Computed values

formula	system	method	remark	Mo 3d5/2 binding energy (referenced to the Fermi level, calibrated to one measured line) [eV]	Mo 3d5/2 relative binding energy (substrate line set to zero) [eV]	initial-state term of ΔEB(Mo 3d5/2) relative to the substrate line [eV]	core-hole screening contribution to the Mo 3d5/2 BE shift relative to the substrate signal [eV]
Mo(110)-(2×1)-O (θ = 1/2, 3-fold hollow sites)	surface Mo atom (bonded to O and 10 Mo, and to F of the adsorbate; 1.1 Å below the adsorbate-free surface's top heavy atom) beside intact adsorbed HF, coverage 0.89 per nm²	r2SCAN ΔSCF on r2SCAN+rVV10 geometries	its lab check passed, but had no case like this; at best metastable, as a reacted form is lower	228.07	0.18	0.33	-0.15